Calculated properties

At the r2SCAN+rVV10//rev-vdW-DF2 level, EtCp-covered Mo(110) (periodic surface cell of 1.75 square nanometres) (remark: not checked against measurements) shows a mean reaction energy per adsorbate for forming the adlayer from CH₄(g) and H₂(g), at 4.0 nm⁻² of 6.24 eV.
At the RPBE//rev-vdW-DF2 level, SiCl on Ir(111) (periodic surface cell of 1.03 square nanometres) (remark: at best metastable in rev-vdW-DF2) shows an adlayer formation energy per adsorbate at 10.7 nm⁻², from SiH₄(g), HCl(g) and H₂(g) of -1.29 eV.
At the optB88-vdW//rev-vdW-DF2 level, CH₃C on Ru(10-15) (periodic surface cell of 1.35 square nanometres) (remark: a forced packing, past saturation) shows a mean reaction energy per adsorbate for forming the adlayer from CH₄(g) and H₂(g), at 12.6 nm⁻² of 2.09 eV.
According to optB88-vdW//rev-vdW-DF2, OH adsorbed on Si-terminated tetragonal MoSi₂(112) (periodic surface cell of 1.24 square nanometres) (remark: not checked against measurements; the surface itself rearranges) has a mean reaction energy per adsorbate for forming the adlayer from H₂O(g) and H₂(g), at 6.5 nm⁻² of -1.28 eV, a mean reaction energy per adsorbate for forming the adlayer from H₂O(g) and H₂(g), at 9.7 nm⁻² of -1.17 eV, a mean reaction energy per adsorbate for forming the adlayer from H₂O(g) and H₂(g), at 11.3 nm⁻² of -1.14 eV and a mean reaction energy per adsorbate for forming the adlayer from H₂O(g) and H₂(g), at 12.9 nm⁻² of -1.12 eV.
According to rev-vdW-DF2, Rh adatoms on Rh(211) (periodic surface cell of 1.07 square nanometres) (remark: not checked against measurements) has an E_f per adsorbate at 0.9 nm⁻² (average, referenced to bulk Rh) of 0.40 eV, an E_f per adsorbate at 5.6 nm⁻² (average, referenced to bulk Rh) of 0.02 eV, an E_f per adsorbate at 11.2 nm⁻² (average, referenced to bulk Rh) of 0.02 eV and an E_f per adsorbate at 16.9 nm⁻² (average, referenced to bulk Rh) of 0.02 eV.
According to RPBE//rev-vdW-DF2, an adlayer of N(CH₃)₂ on Si-terminated PtSi(011) (axes b < a < c) (periodic surface cell of 1.58 square nanometres) (remark: not checked against measurements; the surface itself rearranges) has an adlayer formation energy per adsorbate at 5.7 nm⁻², from CH₄(g), NH₃(g) and H₂(g) of 2.30 eV.
At the r2SCAN+rVV10//rev-vdW-DF2 level, an adlayer of Cp on Si-terminated C49-TiSi2(021) (axes a < c < b) (periodic surface cell of 1.36 square nanometres) (remark: not checked against measurements; the surface itself rearranges) shows a mean reaction energy per adsorbate for forming the adlayer from CH₄(g) and H₂(g), at 3.7 nm⁻² of 6.25 eV.
At the rev-vdW-DF2 level, an adsorbed layer of CH₃O on Al-terminated RuAl(100) (periodic surface cell of 1.07 square nanometres) (remark: not checked against measurements) shows an adlayer formation energy per adsorbate at 0.9 nm⁻², from CH₄(g), H₂O(g) and H₂(g) of -0.34 eV, an adlayer formation energy per adsorbate at 2.8 nm⁻², from CH₄(g), H₂O(g) and H₂(g) of -0.37 eV, an adlayer formation energy per adsorbate at 5.6 nm⁻², from CH₄(g), H₂O(g) and H₂(g) of -0.33 eV, an adlayer formation energy per adsorbate at 7.4 nm⁻², from CH₄(g), H₂O(g) and H₂(g) of -0.28 eV, an adlayer formation energy per adsorbate at 8.4 nm⁻², from CH₄(g), H₂O(g) and H₂(g) of -0.22 eV and an adlayer formation energy per adsorbate at 11.2 nm⁻², from CH₄(g), H₂O(g) and H₂(g) of 0.17 eV.
At the rev-vdW-DF2 level, P adlayer on the Ni(111) surface (periodic surface cell of 0.85 square nanometres) (remark: not checked against measurements) shows a mean reaction energy per adsorbate for forming the adlayer from PH₃(g) and H₂(g), at 16.5 nm⁻² of -0.95 eV and a mean reaction energy per adsorbate for forming the adlayer from PH₃(g) and H₂(g), at 18.9 nm⁻² of -0.77 eV.